Q: What does DFT (r2SCAN) give for Heusler LiNi2Ge [Fm-3m]?
A: The length of lattice vector a is 5.617 Å.

Task: estimate the DFT (r2SCAN) result for a (10-10) slab of MgNi3 [P6_3/mmc] (8.9 Å thick film).
Answer: net magnetization 0.4 Bohr magnetons per atom

Q: What does rVV10 give for a 2D form of Hf2S3Te [Pm] (2L) (remark: doubtful)?
A: The work function φ is 5.1 eV.

Task: estimate the HISS+SOC result for a (010) slab of BiAlTe3 [P2_1/m] (12.4 Å thick film).
Answer: conduction band minimum below the vacuum level 4.5 eV